{"formula": "InVP2Br2", "sg": "Pm", "xc": "PBE+D3(BJ)", "volume per atom [Å^3/atom]": 21.1}
{"formula": "Hf2V2Si3Ge", "sg": "Pm", "xc": "PET-MAD-S 1.6 (machine-learned potential)", "ΔHf [eV per atom]": -0.53}